Hf-site La paired with a H interstitial defect (La_Hf–H_i) in monoclinic HfO2 (charge +1, spin 1/2, about C1 symmetry, nucleus: Hf with 7 O at 2.02 to 2.28 Å, 3.91 Å from the atom with the most spin) was studied in PBEsol on HSE06 geometries, where its net spin on the atom (in its Voronoi cell) equals 0.006 electrons.
Within r2SCAN, a water interstitial (H2O or 2 OH) in amorphous In-Ga-Zn oxide of atomic ratio In:Ga:Zn = 3:2:1 (at a site beside a void where it rests at charge 0 as two hydroxyls, with O bonded to Ga at 1.98 Å, In at 2.23 Å, In at 2.44 Å, and O bonded to Ga at 1.97 Å, In at 2.18 Å, Fermi level at the conduction band minimum, against water vapour) (remark: a learned potential made the glass; not checked against measurements, and a related check on crystals missed; without dispersion; one site in one model) is found to have a formation energy (charge 0) of -1.31 eV.
Within PBEsol on r2SCAN geometries, vacancy-assisted Mg migration in tetragonal Al3Ti (I4/mmm, #139) (on the Al sublattice, in a pair with one Al vacancy) (remark: not checked against measurements; the host rearranges differently round the pair and the lone vacancy) is found to have a solute-vacancy binding energy (positive if they attract) of 0.44 eV.
the gas-phase reaction SbMe2(NMe2) → SbMe2 + NMe2 was studied in ωB97M(2)//PBE0-D3(BJ) (remark: not checked against measurements), where its bond dissociation enthalpy at 298 K equals 229.8 kJ/mol.
gaseous CoCp(N2)⁺ (quartet, cation of: (cyclopentadienyl)(dinitrogen)cobalt) was studied in PBE0-D3(BJ)//ωB97X-D3(BJ) (remark: the doublet is spin-contaminated, so the true gap may differ much), where its electronic energy of the doublet relative to the quartet equals 0.36 eV.
the intermediate in the aqueous cleavage of the Si-H bond of Si(SiH3)3-H (a cluster model of silicon) by NH3 (3 further explicit waters, etchant at 1 mol/L, direct path with no adduct; at this point: with the bond broken and a new group on the center) was studied in B3LYP-D4/C-PCM, where its Si-H distance (bond to the leaving group) equals 3.541 Å, its Si-N distance (new bond) equals 1.835 Å and its angle between the new bond and the bond to the leaving group equals 40 degrees.
Within HISS, a Rh interstitial defect (Rh_i) in 4H-SiC (spin magnetic moments of 1 and 0 μB in charge states 0 and -1, respectively) (remark: such values missed their lab check) is found to have a relaxation energy (charge 0, from the geometry of charge -1) of 0.83 eV, a Huang Rhys factor (charge 0, from the geometry of charge -1) of 29, an effective phonon energy (charge 0, along the 0/-1 configuration coordinate) of 26 meV, a relaxation energy (charge -1, from the geometry of charge 0) of 0.68 eV, a Huang Rhys factor (charge -1, from the geometry of charge 0) of 19 and an effective phonon energy (charge -1, along the 0/-1 configuration coordinate) of 32 meV.
Within PBEsol on r2SCAN+rVV10 geometries, a (001) slab of HfO2 in the polar orthorhombic Pca2_1 phase between the NiO2 faces of shorted LaNiO3(001) electrodes (8 cation planes thick, cubic perovskite LaNiO3 strained to fit the film, abrupt single-domain model, polarization counted from cubic fluorite) (remark: the same calculation in HSE06 missed its lab check; the electrode is strained by up to 6.6%; an electrode reconstructed; a band edge is near the Fermi level in r2SCAN+rVV10, so carriers may spill into the film) is found to have an electron barrier (interface that the polarization points away from) of 4.29 eV, an electron barrier (interface that the polarization points toward) of 4.07 eV, a hole barrier (interface that the polarization points away from) of 0.08 eV and a hole barrier (interface that the polarization points toward) of 0.30 eV.
The etch step NF3(g) → F (on 1 Ti) + NF2 (on 1 Ti), where the NF2 is held only through its F, with no bond from its N to the surface (NF3 breaking its N-F bond) on bare TiO2-terminated tetragonal SrTiO3(001) (cell area 1.21 nm²) was studied in transition-state theory on rev-vdW-DF2//r2SCAN+rVV10 (remark: not checked against measurements; its electronic state is in doubt), where its log10 of the rate of crossing the barrier in s⁻¹ (from the gas at 1 Torr, per free site, 25 °C) equals 3.6, its log10 of the rate of crossing the barrier in s⁻¹ (from the gas at 1 Torr, per free site, 250 °C) equals 3.2, its log10 of the rate of crossing the barrier in s⁻¹ (from the gas at 1 Torr, per free site, 600 °C) equals 3.2, its log10 of the rate constant of crossing the barrier in s⁻¹ (from the adsorbed state, 25 °C) equals 9.9, its log10 of the rate constant of crossing the barrier in s⁻¹ (from the adsorbed state, 250 °C) equals 11.4 and its log10 of the rate constant of crossing the barrier in s⁻¹ (from the adsorbed state, 600 °C) equals 12.3.
Within transition-state theory on HSE06-D3(BJ)//r2SCAN+rVV10, the ligand transfer F* + HCl → Cl* + HF, which hands Cl to a top Al atom (originally bonded to 2 O and 2 F) on amorphous-phase Al2O3, θ(F) = 7.2 nm⁻² (cell area 1.11 nm²) (remark: r2SCAN+rVV10 missed its lab check on barriers; a lower path may exist; one patch of a glass that a learned potential made; the barrier may be largely the molecule's release from another site; the products lie above the transition state; the surface is metastable, as it has a lower form) is found to have a log10 of the rate of crossing the barrier in s⁻¹ (from the gas at 1 Torr, per free site, 150 °C) of 0.8, a log10 of the rate of crossing the barrier in s⁻¹ (from the gas at 1 Torr, per free site, 250 °C) of 1.2, a log10 of the rate of crossing the barrier in s⁻¹ (from the gas at 1 Torr, per free site, 350 °C) of 1.4, a log10 of the rate constant of crossing the barrier in s⁻¹ (from the adsorbed state, 150 °C) of 4.3, a log10 of the rate constant of crossing the barrier in s⁻¹ (from the adsorbed state, 250 °C) of 5.9 and a log10 of the rate constant of crossing the barrier in s⁻¹ (from the adsorbed state, 350 °C) of 6.9.
Within RPBE, interstitial O in rock-salt TiC (Fm-3m) (in the lowest form on its migration path) (remark: not checked against measurements) is found to have a lowest principal value of the elastic dipole (positive if it expands the crystal) of 6.2 eV, a middle principal value of the elastic dipole (positive if it expands the crystal) of 6.2 eV and a highest principal value of the elastic dipole (positive if it expands the crystal) of 24.2 eV.
one zirconium atom incorporated on the nickel sublattice of NiAl at 4.2 Å below the Al/Ni-terminated (110) face was studied in RPBE on rescaled rev-vdW-DF2 geometries (remark: the same calculation in rev-vdW-DF2 missed its lab check on pure metals), where its substitution energy (Zr taken from solid Zr, Ni returned to ferromagnetic solid Ni) equals 2.33 eV.
Within r2SCAN, an O atom (bonded to 3 Zn; to 4 Zn without the defect; 3.09 Å from the defect) at an O vacancy (charge +2; the missing O was bonded to 4 Zn; nearest metals Zn at 2.4 Å, Zn at 2.5 Å, Zn at 2.6 Å, Zn at 2.6 Å and Zn at 3.3 Å) in amorphous In-Zn mixed oxide with a molar In-to-Zn ratio of 1:3 (remark: not checked against measurements; a learned potential made the glass; includes a lasting rearrangement of the glass; without the cell's charged background, about 0.2 eV higher per unit of positive charge; with the core hole its sign may differ) is found to have an initial-state O 1s binding-energy shift (relative to its element's mean in the defect-free film) of -0.24 eV and an initial-state O 1s binding-energy shift (relative to the same atom without the defect) of -0.14 eV.
Within r2SCAN, B≡Si3 in place of •C≡Si3 near the {0001} 4H-SiC–SiO2 interface (0.9 Å deep in 4H-SiC, interface 2, C-face (000-1) 4H-SiC/SiO2) (remark: one site in one model; shallow levels aren't counted) is found to have a stable charge with the Fermi level at the VBM of 4H-SiC of 1 e and a stable charge with the Fermi level at the CBM of 4H-SiC of -1 e.
The reaction 1/2 H2(g) → H(surface) on otherwise clean (10-10) surface of wurtzite ZnO at an adsorbed hydrogen coverage of 8.9 atoms nm⁻² (cell area 1.34 nm²) was studied in HSE06//r2SCAN+rVV10 (remark: not checked against measurements), where its mean reaction energy (from zero up to this coverage) equals -0.31 eV and its mean reaction energy (from 6.0 per nm² up to this coverage) equals -0.53 eV.
Ga-site Gd (Gd_Ga) in beta-Ga2O3 (Wyckoff 4i, first shell of 6 O, mean neighbour distance 2.00 Å, at the chemical-potential limit most favourable to the defect (Gd: -4.84 eV, Ga: -0.17 eV, zero = pure element)) was studied in r2SCAN with HSE06 band edges (remark: the guest's 4f shell is frozen; not checked against measurements), where its formation energy with Fermi level at valence band top (charge 0) equals 1.74 eV and its formation energy with Fermi level in mid gap equals 1.74 eV.
Within transition-state theory on optB88-vdW//r2SCAN+rVV10 (no better than guessing on published processes), the initial uptake of HfCl4 after the inhibitor 3-hexyne (100 Pa; a full layer wherever it stays) on Cu(111) (bare) vs. AlN(0001) (top Al atoms: 75% NH2, 25% NH3) (p_precursor = 10 Pa) (remark: r2SCAN+rVV10 missed its lab check on sticking probabilities; first steps on ideal surfaces, not a film's selectivity; the limits are for a further step that takes 1 s or no time; this approach missed its lab check on selectivity; uptake on Cu(111) is rough) is found to have a lower limit of log10 of the uptake rate on Cu(111) over that on AlN (150 °C) of -8.0, a lower limit of log10 of the uptake rate on Cu(111) over that on AlN (250 °C) of -9.3, a lower limit of log10 of the uptake rate on Cu(111) over that on AlN (350 °C) of -9.6, a upper limit of log10 of the uptake rate on Cu(111) over that on AlN (150 °C) of 0.0, a upper limit of log10 of the uptake rate on Cu(111) over that on AlN (250 °C) of 0.3 and a upper limit of log10 of the uptake rate on Cu(111) over that on AlN (350 °C) of 0.9.
the gas-phase reaction VO(OMe)3 → VO(OMe)2 + OMe was studied in a collision-limit estimate on r2SCAN-D4//PBE0-D3(BJ) (remark: not checked against measurements), where its log10 of an upper bound on the high-pressure rate constant in s⁻¹ (200 °C) equals -21.2, its log10 of an upper bound on the high-pressure rate constant in s⁻¹ (300 °C) equals -14.1 and its log10 of an upper bound on the high-pressure rate constant in s⁻¹ (400 °C) equals -9.1.
Within PBEsol on rescaled r2SCAN geometries, an additional N atom in a-Ta36Si14N50 (averaged over structural models, ZPE neglected) (remark: not checked against measurements; the glass itself settled at a site, which makes this unsure; a saddle's energy may be too low, if the glass itself settled; a cell of the glass isn't fully settled; exchange with the host's own atoms wasn't searched, and may be easier; for H in metallic glasses such barriers are mostly above the measured ones; a learned potential made the glass) is found to have an activation energy of diffusion of 2.65 eV.
the gas-phase dissociation TiCpF3⁺ → TiF3⁺ + Cp was studied in ωB97M-V//ωB97X-D3(BJ) (remark: not checked against measurements), where its dissociation energy at 0 K equals 3.07 eV.
the gas-phase reaction CH3CH2OH + cyclo[OSiH2OSiH2] → CH3CH2OSiH2OSiH2OH (second reactant: a molecular model of a siloxane ring of two Si; surface modeled: silica) was studied in ωB97X-D3(BJ), where its H-O distance (broken bond, in the product) equals 2.31 Å, its H-O Mayer bond order (broken bond, in the product) equals 0.03, its H-O distance (new bond in the product) equals 0.97 Å, its H-O Mayer bond order (new bond in the product) equals 0.92, its Si-O distance (new bond in the product) equals 1.65 Å and its Si-O Mayer bond order (new bond in the product) equals 1.11.
A Ga atom (bonded to 4 O; 3.12 Å from the defect) at interstitial H (charge +1; as a hydroxyl; nearest metals Ga at 2.4 Å, In at 2.7 Å, In at 2.8 Å, Ga at 3.1 Å and Ga at 3.3 Å) in amorphous In-Ga oxide (In:Ga = 1:1) was studied in r2SCAN (remark: not checked against measurements; a learned potential made the glass; without the cell's charged background, about 0.2 eV higher per unit of positive charge; with the core hole its sign may differ), where its initial-state Ga 1s binding-energy shift (relative to its element's mean in the defect-free film) equals 0.02 eV and its initial-state Ga 1s binding-energy shift (relative to the same atom without the defect) equals 0.09 eV.
Within r2SCAN, shear displacement of 1/3[1-100] across the (0001) slip plane in hexagonal InN (P63mc, #186) (glide set, 3% compressive strain normal to the slip plane, including the work done against the constant normal stress) (remark: not checked against measurements) is found to have a unstable stacking fault energy (relaxed only along the normal) of 1651 mJ/m², a fraction of the slip at the energy's maximum (relaxed only along the normal) of 0.5, a greatest restoring stress (relaxed only along the normal) of 25.72 GPa and a fault energy after the whole slip (relaxed only along the normal) of 118 mJ/m².
Within r2SCAN+rVV10, the reaction Ru(C6H6)(chd) → Ru(chd)* + C6H6* (and then C6H6 leaves to the gas; Ru(C6H6)(chd) = (benzene)(1,3-cyclohexadiene)ruthenium) on pristine TiN(100) (supercell area of 1.16 nm²) is found to have a Bader charge of the reacting Ti atom at the transition state of 1.83 e, a Bader charge of the reacting N atom at the transition state of -1.71 e and a Bader charge of the reacting Ru atom at the transition state of 0.17 e.